Calculated properties

compound  case  theory  remark  shortest bond from adsorbate Ir to surface Ir [Å]  shortest bond from adsorbate C to surface Ir [Å]  longest C-C bond length within the adsorbate [Å]  longest Ir-C bond length within the adsorbate [Å]
Ir(MeCp)(chd) adsorbed on Ir(211) precovered with 7.7 NH per nm²  1.82 nm² cell, chd: 1,3-cyclohexadiene  rev-vdW-DF2  an adsorbate's ring lies on the surface, and has nearly left its metal  2.56  2.13  1.54  2.19